r2SCAN predicts that strontium hexafluoroarsenate (Sr(AsF6)2) [I-42d] has a mean atoms-in-molecules (AIM) charge on Sr of 1.78 e, a mean atoms-in-molecules (AIM) charge on As of 3.27 e and a mean atoms-in-molecules (AIM) charge on F of -0.69 e.

r2SCAN gives PaUAs4 [P4mm] a mean atoms-in-molecules (AIM) charge on Pa of 1.83 e, a mean atoms-in-molecules (AIM) charge on U of 1.70 e and a mean atoms-in-molecules (AIM) charge on As of -0.88 e.

r2SCAN predicts that TiV5Cr6 [Immm] has a mean atoms-in-molecules (AIM) charge on Ti of 1.04 e, a mean atoms-in-molecules (AIM) charge on V of 0.40 e and a mean atoms-in-molecules (AIM) charge on Cr of -0.50 e.

r2SCAN+rVV10 gives BiSb2Te3 [P-3m1] a mean atoms-in-molecules (AIM) charge on Bi of 0.72 e, a mean atoms-in-molecules (AIM) charge on Sb of 0.32 e and a mean atoms-in-molecules (AIM) charge on Te of -0.46 e.

r2SCAN+rVV10 gives GeVTe4 [Cmc21] a mean atoms-in-molecules (AIM) charge on Ge of 0.24 e, a mean atoms-in-molecules (AIM) charge on V of 1.16 e and a mean atoms-in-molecules (AIM) charge on Te of -0.35 e.

r2SCAN+rVV10 gives Tl3Y2PuTe6 [C2/m] a mean atoms-in-molecules (AIM) charge on Tl of 0.50 e, a mean atoms-in-molecules (AIM) charge on Y of 1.85 e, a mean atoms-in-molecules (AIM) charge on Pu of 1.58 e and a mean atoms-in-molecules (AIM) charge on Te of -1.13 e.

r2SCAN predicts that MAX-phase Hf2GeC has a mean atoms-in-molecules (AIM) charge on Hf of 1.71 e, a mean atoms-in-molecules (AIM) charge on Ge of -1.18 e and a mean atoms-in-molecules (AIM) charge on C of -2.24 e.

r2SCAN gives Mn4AlSnC2 [P-6m2] a mean atoms-in-molecules (AIM) charge on Mn of 0.71 e, a mean atoms-in-molecules (AIM) charge on Al of 0.29 e, a mean atoms-in-molecules (AIM) charge on Sn of -0.33 e and a mean atoms-in-molecules (AIM) charge on C of -1.40 e.

r2SCAN gives AgBi3O4Cl2 [Amm2] a mean atoms-in-molecules (AIM) charge on Ag of 0.68 e, a mean atoms-in-molecules (AIM) charge on Bi of 1.89 e, a mean atoms-in-molecules (AIM) charge on O of -1.22 e and a mean atoms-in-molecules (AIM) charge on Cl of -0.75 e.

r2SCAN gives Sc6PtAg5 [Immm] a mean atoms-in-molecules (AIM) charge on Sc of 1.57 e, a mean atoms-in-molecules (AIM) charge on Pt of -2.35 e and a mean atoms-in-molecules (AIM) charge on Ag of -1.41 e.

r2SCAN+rVV10 predicts that PtCr2O8 [C2/m] has a mean atoms-in-molecules (AIM) charge on Pt of 1.87 e, a mean atoms-in-molecules (AIM) charge on Cr of 2.18 e and a mean atoms-in-molecules (AIM) charge on O of -0.78 e.

r2SCAN predicts that BaPt2GaGe [I4mm] has a mean atoms-in-molecules (AIM) charge on Ba of 1.34 e, a mean atoms-in-molecules (AIM) charge on Pt of -0.91 e, a mean atoms-in-molecules (AIM) charge on Ga of 0.34 e and a mean atoms-in-molecules (AIM) charge on Ge of 0.14 e.

r2SCAN predicts that NiIrGa [Cm] has a mean atoms-in-molecules (AIM) charge on Ni of 0.10 e, a mean atoms-in-molecules (AIM) charge on Ir of -0.83 e and a mean atoms-in-molecules (AIM) charge on Ga of 0.73 e.

r2SCAN predicts that La2Pd4AgSn3 [P-4m2] has a mean atoms-in-molecules (AIM) charge on La of 1.63 e, a mean atoms-in-molecules (AIM) charge on Pd of -0.85 e, a mean atoms-in-molecules (AIM) charge on Ag of -0.22 e and a mean atoms-in-molecules (AIM) charge on Sn of 0.11 e.

r2SCAN gives La4FeAu [C2/c] a mean atoms-in-molecules (AIM) charge on La of 0.83 e, a mean atoms-in-molecules (AIM) charge on Fe of -1.39 e and a mean atoms-in-molecules (AIM) charge on Au of -1.92 e.

r2SCAN gives Mo12PtGe3 [Pmmm] a mean atoms-in-molecules (AIM) charge on Mo of 0.28 e, a mean atoms-in-molecules (AIM) charge on Pt of -1.42 e and a mean atoms-in-molecules (AIM) charge on Ge of -0.63 e.